DFT results

| formula | symmetry | system | theory | remark | result |
|---|---|---|---|---|---|
| N on Ge's site with added H near the interface of pseudomorphic Si0.5Ge0.5 on Si(001) | - | z = 3.1 Å into Si0.5Ge0.5, with z = 0 at interface 1 | DFT-HSE06 | one site in one model; the passivant doesn't stay bonded at the defect; not checked against measurements | energy gained by binding H, relative to interstitial H 8.1 Å into Si0.5Ge0.5, for EF at the Si0.5Ge0.5 valence-band edge 1.66 eV; binding energy (positive if bound) relative to interstitial H 8.1 Å into the Si0.5Ge0.5, Fermi level at mid-gap of Si0.5Ge0.5 1.78 eV |
| cadmium-doped InSb (F-43m) with a dopant concentration of 2.3×10²⁰ atoms/cm³ (1.56% of the indium replaced) | - | neutral dopants in a periodic supercell, lattice constants fixed at the undoped r2SCAN+rVV10 values, without SOC | TASK on r²SCAN geometries | not checked against measurements | Fermi level position below the VBM in a rigid-band model of the undoped host with the same number of holes 0.134 eV; rigid-band DOS at EF of the host at the same p-type carrier concentration 2.6e+21 per eV per cm³ |
| amorphous SiO2 film on a monolayer of MoS2 | - | added F atom (bonded to 3 Mo at 2.20 Å; 1.9 Å into the monolayer MoS2 from the interface) at an S vacancy with added 2 F (charge 0; 0.8 Å into the monolayer MoS2 from the interface) in a stack | r²SCAN ΔSCF on HSE06+D3(BJ) geometries | atoms' shifts narrowly missed their lab check; one small model of the interface | F 1s BE with respect to the VBM of monolayer MoS2 (calibrated to one measured peak) 684.93 eV |
| (001) face of silicon (2×1 structure, rest of the surface covered with H) | - | band of the Si-Si stretch of SiH3 bonded to Si (mixed with the motion of the slab's own bonds; one mode per cell) at the reacting site after the step Si2H6(g) → Si2H5* + H* (at the two atoms of one dimer (bare Si and bare Si)), 2.4 nm² surface cell | r²SCAN+rVV10 | the product may have lower forms | contribution of the assigned motion to the band 52 % |
| luzonite Ga3AlAs4 | P-43m | Ag on Ga's site, an ordered alloy | DD-RSH-CAM | a charge may not be stable | zero-phonon line (ZPL) for electron capture at q = -1 1.10 eV; lattice relaxation energy for electron capture by the -1 charge state 0.11 eV; average phonon energy for electron capture in charge state -1 26 meV; lower limit on the Huang–Rhys factor for electron capture by a center of charge -1 4.2; classical ΔEb for nonradiative electron capture at charge -1 2.24 eV; photoluminescence peak energy for radiative recombination of a conduction-band electron with the defect in charge state -1 0.99 eV |
| Zr_S point defect in suspended monolayer 2H-WS2 | - | - | dielectric-dependent range-separated hybrid r²SCAN | such values missed their lab check | (0/+1) defect level above the top of the valence band 0.60 eV; (0/+1) defect level below the bottom of the conduction band 2.33 eV; (+1/0) transition level referenced to vacuum -5.83 eV; (−1/0) defect level above the top of the valence band 2.96 eV; (−1/0) defect level below the bottom of the conduction band -0.04 eV; (0/-1) transition level referenced to vacuum -3.47 eV |
| amorphous Ta50C25N25 with one added Be atom | - | initially placed in the largest voids and relaxed, averaged over sites | RPBE on r²SCAN geometries | not checked against measurements; a learned potential made the glass; the glass settled further at some sites; an estimate, as the glass settled further at some sites | heat of solution relative to bulk Be -0.16 eV |
| V_O near the a-La2O3/a-SiO2 interface | - | 1.2 Å into the amorphous SiO2 from interface 1, total charge 0, reaction: Si-Si + HF → Si-F + H-Si | HISS | one path at one site in one model; may include a change elsewhere in the stack; not checked against measurements | initial-state energy relative to the isolated neutral site and gas-phase HF -0.40 eV; ETS relative to neutral site + HF(g) 1.31 eV |
| substitutional N on an O site near the amorphous HfO2/amorphous In2O3 interface | - | 0.6 Å from interface 1 on the amorphous In2O3 side | TASK | one site in one model; a metastable level in HSE06; the glass itself may hold the carrier; includes a wider rearrangement of the stack; the same calculation in HSE06 missed its lab check | Et − Ev (+4/+3), a-In2O3 1.26 eV; Et − Ev (+3/+2), a-In2O3 1.50 eV; Et − Ev (+1/0), a-In2O3 0.82 eV |
| the aqueous cleavage of the Si-O bond of SiF3-OTi(OH)3 (a cluster model of a silicate of Ti) by OH⁻ | - | 3 further explicit waters, etchant at 1 mol/L, associative path | LC-ωPBE-D3(BJ)/SMD//B3LYP-D4 | this method missed its lab check; includes the metal's uptake of water; the metal may hold too few waters; forms with a further bridge, which can be much lower, were left out | Gibbs energy change ΔG for forming the prereaction complex from the separated reactants at 25 °C -39.2 kJ mol⁻¹; relative Gibbs energy of TS1 (Si-O bond forming and H transfer, 25 °C, separated reactants taken as zero) -21.5 kJ mol⁻¹; Gibbs free energy at 25 °C of adduct intermediate Int1 referenced to the infinitely separated reactants -61.8 kJ mol⁻¹; G(TS2) − ΣG(isolated reactants) for the Si–O bond-forming step at 25 °C -27.2 kJ mol⁻¹; ΔG of the second intermediate vs. separated reactants (adduct, 25 °C) -39.1 kJ mol⁻¹; ΔG(INT3, adduct) vs. separated reactants at 25 °C -37.9 kJ mol⁻¹ |
| Hf substituting for Ta in amorphous Ru37Ta37N26 | - | mean value over the sites sampled | RPBE on r²SCAN geometries | not checked against measurements; a learned potential made the glass; only 2 sites gave a value; sites were chosen for an easy hop of the host's atom | attractive interaction energy with a neighbouring Ta vacancy (negative if repulsive) -0.08 eV; activation barrier for a jump into an adjacent vacant Ta site 1.08 eV; vacancy-assisted diffusion activation energy measured from the Ta self-diffusion value (difference of migration barriers, less the binding to the vacancy) -0.34 eV |
| a-InGaZnO (In:Ga:Zn = 3:1:2) | - | In atom (with a share of the trapped electrons; neighbours O at 2.16, 2.21, 2.25 and 2.43 Å; nearest metal Ga at 2.73 Å; 2.66 Å from the defect) at interstitial H (charge -1; as a hydroxyl; nearest metals Ga at 2.6 Å, In at 2.7 Å, In at 2.7 Å, Zn at 2.8 Å and Zn at 2.8 Å) | DFT-r2SCAN | a learned potential made the glass; metals trap two of the electrons, and in HSE06 such forms are almost never as stable as charge +1; includes a lasting rearrangement of the glass | gain ΔNs in sphere-integrated s-state occupation, referenced to the same atom in the defect-free system 0.09 |
| interstitial O near the interface of amorphous Al2O3 on amorphous In3GaZn2O8 | - | 2.3 Å into the amorphous Al2O3 from interface 1, bonded to 2 O at charge +2, bonded to 1 Al + 1 In + 1 Zn at charge -2, Fermi level at the VBM of amorphous In3GaZn2O8, against O2 molecules | DFT-r2SCAN | one site in one model; the defect moves or rebonds away from this site; not checked against measurements | E_form(q = 0) 1.35 eV |
| clean GaN(10-10) surface | - | ordered monolayer of the thiol C6H5F9S (R-SH → RS* + H*, R = 1H,1H,2H,2H-perfluorohexyl, H* on a surface anion), molecules packed at 2.03 per nm², 1 to a cell | rev-vdW-DF2 | not checked against measurements | energy change per molecule on reaction of the gas with the uncoated surface (negative if energy is released) -3.17 eV; area-normalised energy of reaction between the uncoated substrate and the vapour (negative when exothermic) -6.4 eV/nm² |
| As dangling bond (backed by two Ga) with Se in place of the As near the interface of Al2O3 on As-terminated GaAs(001) | - | d = 0.7 Å into GaAs, interface 1: upper As-term. GaAs(001)/Al2O3 | HISS | one site in one model; not checked against measurements | passivation reaction energy (negative if exothermic) exchanging atoms with trigonal Se and grey As (Fermi level at mid-gap of GaAs) -1.14 eV |
| dehydroxylated α-quartz SiO2(0001) with a siloxane-bridge termination | - | band of the rock of CH3 bonded to Si (the highest in wavenumber of 3 such; 3 modes per cell) at the reacting site after the step SiMe3(NMe2) → SiMe3* + NMe2*, 1.4 nm² surface cell | DFT-PBEsol | such values missed their lab check in r2SCAN+rVV10; the product may have lower forms | harmonic band position averaged over modes with intensities as weights 832 1/cm |
| gas-phase dissociative ionization e⁻ + MgCp(OtBu) → Mg(OtBu) + Cp⁺ + 2 e⁻ | - | - | ωB97M-V//ωB97X-D3(BJ) | not checked against measurements | 0 K thermochemical limit for the reaction 11.91 eV |
| initially clean W(110) carrying 14.2 O per square nanometre | - | one impact of a neutral 15 eV Ar atom, θ = 0°, impact point 0.1 Å from the topmost atom, O, trajectory 0.11 Å from O sitting 1.2 Å above the top and 1.60 Å from top-level W, T = 0 K, at the instant of maximum force on the projectile | RPBE on r²SCAN geometries | not checked against measurements; one trajectory, not a mean | system potential energy measured from that of the unperturbed target and the free projectile 8.20 eV |
| amorphous Ga-Zn-O with Ga:Zn = 2:1 | - | O atom (neighbours Ga at 1.79 Å (which has 4 O), Ga at 1.82 Å (4 O), Zn at 2.10 Å (5 O); 3.01 Å from the defect) at an O vacancy (charge +2; the missing O was bonded to 3 Ga; nearest metals Ga at 2.0 Å, Ga at 2.5 Å, Ga at 3.1 Å, Ga at 3.5 Å and Ga at 3.5 Å) | LAK with a full core hole on r²SCAN geometries | such values missed their lab check; a learned potential made the glass | O K-edge XAS onset shift vs. the same atom in the defect-free structure -0.20 eV; E_centroid(with defect) − E_centroid(without defect) for the same atom's O K-edge absorption 0.02 eV |
| the gas-phase addition WOF4 + Si2H6 → W(SiH3O)(SiH3)F4 | - | - | transition-state theory with Eckart tunneling on r²SCAN-D4//ωB97X-D3(BJ) (ωB97X-V for some structures) | not checked against measurements; may be far slower at low pressure | log10 of the high-pressure-limit rate constant (cm³ molecule⁻¹ s⁻¹) at 100 °C -36.3; log10 of the high-pressure-limit rate constant (cm³ molecule⁻¹ s⁻¹) at 200 °C -31.6; log10 of the high-pressure-limit rate constant (cm³ molecule⁻¹ s⁻¹) at 300 °C -28.6; log10 of the high-pressure-limit rate constant (cm³ molecule⁻¹ s⁻¹) at 400 °C -26.4 |
| a free-standing (001) film of 6 cation layers cut from tetragonal (P42/nmc) Hf0.5Zr0.5O2 | - | indexed on a 3.6 × 3.6 × 5.2 Å cell, Hf and Zr in alternate planes, with 2 × (O replaced by 2 F) on each face per 26 Å² cell | one-shot HSE06 on r²SCAN+rVV10 orbitals and geometries | not checked against measurements; it may have no barrier to the lower form; only metastable; the k-mesh can miss a band edge | electron affinity from the bulk CBM, averaged over both surfaces 3.39 eV |
| interstitial H in amorphous In2O3 (in cells of 150 atoms) | - | mean over samples | r²SCAN + transition-state theory | a learned potential made the glass; the activation energy is too high, to judge by measurements on In-Ga-Zn oxides | activation energy Ea for diffusion of the defect with charge +1 between 100 and 400 °C 1.25 eV |
| gas-phase reaction Cu[MeC(NMe)2] + OH → Cu(CH3NC(CH3)NCH2) + H2O | - | Me-amd: N,N'-dimethylacetamidinate | ωB97M-V//ωB97X-D3(BJ) | this method missed its lab check on transition metals' reaction enthalpies | enthalpy change from reactants to products at 298 K -154.6 kJ mol⁻¹; molar Gibbs energy change on reaction at 100 °C and a pressure of 1 bar -153.2 kJ mol⁻¹; molar Gibbs energy change on reaction at 200 °C and a pressure of 1 bar -153.2 kJ mol⁻¹; molar Gibbs energy change on reaction at 300 °C and a pressure of 1 bar -153.2 kJ mol⁻¹; molar Gibbs energy change on reaction at 400 °C and a pressure of 1 bar -153.3 kJ mol⁻¹ |
| polar Pca2_1 HfO2(001) slab between the (110) faces of two molybdenum electrodes shorted together | - | 10-cation-plane film, bcc Mo lattice-matched to the film, atomically abrupt single-domain model, cubic fluorite (Fm-3m) reference for P, planes indexed from the interface P is directed away from | r²SCAN+rVV10 | not checked against measurements | out-of-plane polar off-centering of cations relative to anions in cation plane 8 0.31 angstrom; out-of-plane polar off-centering of cations relative to anions in cation plane 9 0.31 angstrom |
| Si2CN4 | Aea2 | Ga on C's site | DFT-r2SCAN | - | Q_Bader(Ga), q = -1 1.42 e; Q_Bader(Ga), q = -3 1.42 e |
| F⁻-induced Si–O bond scission in the SiO2 model cluster Si(OH)2F-OSi(OH)3 in water | - | associative path, 1 extra explicit water, 1 M etchant | PBE0-D3(BJ)/SMD//B3LYP-D4 | this method missed its lab check; the change with temperature is unreliable; with so few waters the barrier may be far off | log10 k (Eyring, per bond, k in s⁻¹, 80 °C, 1 M etchant) 3.1 |
| α-In2Se3-type monolayer of In2SeTe2 (Te-In-Se-In-Te from the bottom) | - | clamped-lattice coherent switching out of the fourfold-below, sixfold-above state, path coordinate s taken over all atoms | r²SCAN+rVV10 | not checked against measurements | height of the middle anion above the metals' mean at s = 2.03 Å 0.11 angstrom; height of the middle anion above the metals' mean at s = 2.34 Å 0.00 angstrom |
| an O vacancy near the interface of nitrided SiO2 on Si0.75Ge0.25(110) strained to Si | - | 0.6 Å into the amorphous SiO2 from interface 1, at a site bonded to 2 Si, Fermi level at the VBM of Si0.75Ge0.25, against O2 molecules | DFT-HSE06 | one site in one model; not checked against measurements | E_form(q = 0) 4.18 eV |
| GaAs (F-43m) with Ca on 1.56% of the Ga sites (3.4×10²⁰ cm⁻³) | - | periodic array of neutral dopants, at the undoped r2SCAN lattice, no spin-orbit coupling | DFT-r2SCAN | not checked against measurements | ΔE_VBM (doped minus undoped, host cores aligned) 0.042 eV; VBM spectral weight 90 %; percentage contribution of calcium to the valence band maximum (VBM) 2.1 %; conduction-band shift ΔEc relative to the undoped crystal, aligned at the host cores 0.029 eV; unfolded spectral weight of the conduction band minimum 95 %; percentage contribution of calcium to the conduction band minimum (CBM) 0.0 % |
| alpha-Al2O3 | R-3c | Hf on Al's site next to a vacancy of O, charge -1, spin 1, about C1 symmetry, nucleus: O with 4 Al at 1.82 to 1.97 Å, 3.15 Å from the atom with the most spin | r²SCAN on HSE06 geometries | the ground state is unsure | oxygen-17 quadrupole coupling constant (QCC) 2.08 MHz; site spin magnetisation (Voronoi-cell integration) 0.053 electrons |
| zinc-blende AlN co-doped with 8.33% Si on the cation sublattice and 8.33% C on the anion sublattice | - | fully relaxed, single Al44Si4C4N44 SQS | r²SCAN+rVV10 | - | effective coordination number of aluminum 4.0; mean Al bond length 1.897 angstrom; effective coordination number of silicon 4.0; mean Si bond length 1.814 angstrom; effective coordination number of carbon 3.9; mean C bond length 1.883 angstrom |
| 4H-SiC | P63mc | Cl on C's site next to N on C's site, 4H polytype, charge +1, spin 1/2, on the hexagonal site of C and the hexagonal site of C, about C1 symmetry, nucleus: C with 4 Si at 1.87 to 1.90 Å, 4.41 Å from the atom with the most spin | r²SCAN on HSE06 geometries | - | site spin magnetisation (Voronoi-cell integration) 0.015 electrons |